Simulation summary

GGA-PBEsol gives yttrium scandium indium nitride (YSc2InN4) in I-4m2, #119 (-2% uniaxial strain along [001]) an atomic volume of 12.3 Å³/atom.